| Compound | Space group | Case | Theory | Shear modulus [GPa] | Young's modulus [GPa] |
|---|---|---|---|---|---|
| RuIr | P-6m2 | - | DFT-r2SCAN | 176 | 455 |
| V3Te2 | I4/mmm | - | DFT-r2SCAN | 22 | 56 |
| Cd2TiO4 | P4322 | - | DFT-r2SCAN | 42 | 114 |
| InVF4 | C2/c | - | r2SCAN+U | 22 | 55 |
| SiC4H8Br4 | P-421c | - | DFT-r2SCAN | 3 | 8 |
| Y3CuO | Cmcm | non-spin-polarized | DFT-r2SCAN | 41.3 | 106 |
| NaCl-type SrS | - | - | r2SCAN+rVV10 | 36 | 89 |
| Cr2Ga | I4/mmm | - | DFT-r2SCAN | 96 | 217 |